1. C1 Ge2 O6 (C222): PBE formation energy -1.2 eV per atom
2. Cu3FeSi4 (R3): PET-OMat-S (machine-learned potential) formation energy 0.1 eV per atom
3. O3 Y2 (P-42₁c): PBEsol formation energy -3.5 eV per atom [measured: O3 Y2 (cubic, Ia-3): formation enthalpy = -455.4 kcal/mol (298 K)]
4. W4SeTe7 (P3m1): rev-vdW-DF2 formation energy -0.1 eV per atom
5. O6 Pb1 Sn1 Sr1 Zr1 (F-43m): SevenNet-0 (machine-learned potential) formation energy -2.3 eV per atom
6. C4 Hf2 Nb1 Ta1 (Imma), Imma ordered phase, 62% dissimilar pairs: PET-MAD-S 1.6 (machine-learned potential) formation energy -0.9 eV per atom
7. Na4BaS2Br2 (P4/mmm): PBEsol formation energy -1.4 eV per atom
8. ordered Sn₀.₂₅Ge₀.₇₅Te (C2/m): PET-MAD-S 1.6 (machine-learned potential) formation energy -0.1 eV per atom
9. F8 Tl3 V1 (Cmcm): PBE+U formation energy -2.5 eV per atom
10. H1 I1 Ni1 (P6₃/mmc): LDA formation energy -0.1 eV per atom
11. Ga2 Nb1 Sc1 (Pmm2): PBE (remark: doubtful: it includes the strain energy of another functional's geometry) formation energy -0.2 eV per atom
12. Ba1 Hf2 O6 Sn1 (Amm2): PBEsol (remark: doubtful: it includes the strain energy of another functional's geometry) formation energy -3.0 eV per atom
13. Al3 As1 B1 Sb3 (R3m): SevenNet-l3i5 (machine-learned potential) formation energy 0.0 eV per atom
14. Hg1 S2 Se1 Zn2 (P3m1): PBE+D3(BJ) (remark: doubtful: it includes the strain energy of another functional's geometry) formation energy -0.5 eV per atom
15. Tl2Y2S3O (Pm): MACE-MPA-0 (machine-learned potential) formation energy -1.8 eV per atom
16. Al2 Ge2 Sr1 (P-3m1): PET-MAD-S 1.6 (machine-learned potential) formation energy -0.5 eV per atom
17. Al1 N3 Zr4 (P6₃/mmc): r2SCAN formation energy -1.6 eV per atom
18. K1 O6 Sc1 Zr2 (Amm2): LDA (remark: doubtful: it includes the strain energy of another functional's geometry) formation energy -3.4 eV per atom
19. ordered GeS₀.₂₅Se₀.₇₅ (Cm): r2SCAN+rVV10 formation energy -0.2 eV per atom
20. NaCl-type HfC: MACE-MPA-0 (machine-learned potential) formation energy -1.0 eV per atom [measured: formation enthalpy = -218.8 kJ/mol (cubic, 298 K)]
21. Mn2CoCuGe2 (P-6m2): MACE-MPA-0 (machine-learned potential) formation energy -0.1 eV per atom
22. Pb3Hg3Zn2Se8 (Cmm2): LDA formation energy -0.3 eV per atom
23. Mo1 N1 P3 W1 (Cm): WC (remark: doubtful: it includes the strain energy of another functional's geometry) formation energy -0.4 eV per atom
24. O6 Ti1 Zr2 (Immm): SevenNet-0 (machine-learned potential) formation energy -3.1 eV per atom